Computed values

orthorhombic TiSiO4 in Cmmm by WC => calculated smallest valence-to-conduction band gap at the same k-point 1.025 eV
AlSb, +2% strain along [110], no Poisson relaxation by rSCAN => calculated smallest valence-to-conduction band gap at the same k-point 1.724 eV; vs experimental value: unstrained AlSb (F-43m): smallest direct gap = 2.15 eV
monoclinic TiPt2S3Se3 in Cm, -2.25% equibiaxial strain in (001) by r2SCAN+D3(BJ) => calculated smallest valence-to-conduction band gap at the same k-point 0.592 eV
berndtite (SnS2) in P-3m1, +0.8% [11-20] uniaxial strain by DD-RSH-CAM => calculated smallest valence-to-conduction band gap at the same k-point 2.982 eV; vs experimental value: unstrained SnS2 (CdI2 type (C6), P-3m1): smallest direct gap = 2.88 eV (direct transition, optical absorption)
tetragonal Ba3BeN2O in P4/mmm by HSE => calculated smallest valence-to-conduction band gap at the same k-point 1.455 eV
rhombohedral Mg2SSe in R-3m, -1% equibiaxial strain in (0001) by HSE => calculated smallest valence-to-conduction band gap at the same k-point 3.722 eV
K2NiF4-type Ca2SiO4 in I4/mmm, -1% biaxial strain in the (100) plane by PBE0 => calculated smallest valence-to-conduction band gap at the same k-point 7.732 eV, strain energy per atom 2.284 meV atom⁻¹, avg. in-plane stress (+ = tension) -3.528 GPa
ScBiSe3 in P21/m by GLLB-SC => calculated smallest valence-to-conduction band gap at the same k-point 2.095 eV
orthorhombic Pb2CdSSe2 in Imm2 by r²SCAN => calculated smallest valence-to-conduction band gap at the same k-point 1.428 eV
B2AsSb in R3m, +3% uniaxial strain along [1-100], other dimensions held by GW (G0W0@HSE06) => calculated smallest valence-to-conduction band gap at the same k-point 1.913 eV
cubic RbPN2 in Fd-3m by HSE => calculated smallest valence-to-conduction band gap at the same k-point 4.426 eV
tetragonal LaInAl2N4 in I-4, in the YInAl2N4 lattice by DFT-LDA => calculated smallest valence-to-conduction band gap at the same k-point 1.494 eV
tetragonal Al6As5Sb in P-4m2 by GGA-PBEsol => calculated smallest valence-to-conduction band gap at the same k-point 0.990 eV
rhombohedral CdGa4P4Se in R3m, shear strain of +5.4% between the [1-100] and [11-20] directions by HISS+SOC => calculated smallest valence-to-conduction band gap at the same k-point 2.277 eV
monoclinic Ag2Sc2S3Se in C2, +2% equibiaxial strain in (001) by PBEsol0 => calculated smallest valence-to-conduction band gap at the same k-point 3.710 eV
B2NP in Pmc21, +2.4% biaxial strain in the (001) plane by r2SCAN0 => calculated smallest valence-to-conduction band gap at the same k-point 2.669 eV
orthorhombic HfTiSi2O8 in C222 by r²SCAN => calculated smallest valence-to-conduction band gap at the same k-point 2.816 eV
tetragonal Mg3BN3 in P4/mmm, -1.6% equibiaxial strain in (001) by AM05 => calculated smallest valence-to-conduction band gap at the same k-point 0.689 eV
K2NiF4-type Rb2ZnF4 by QSGW => calculated smallest valence-to-conduction band gap at the same k-point 11.34 eV
NaHSe in C2 by HSE => calculated smallest valence-to-conduction band gap at the same k-point 3.748 eV
Be2Si2Bi3Sb in C2 by optPBE-vdW => calculated smallest valence-to-conduction band gap at the same k-point 0.345 eV
trigonal ZrTi2Ni3Si3 in P3m1 by WC => calculated smallest valence-to-conduction band gap at the same k-point 0.972 eV
SrAg2PbCl6 in R-3, +1.5% uniaxial strain along [1-100], other dimensions held by SG4 => calculated smallest valence-to-conduction band gap at the same k-point 3.308 eV
tetragonal Ba2GeO4 in I4/mmm by evGW@r2SCAN => calculated smallest valence-to-conduction band gap at the same k-point 5.402 eV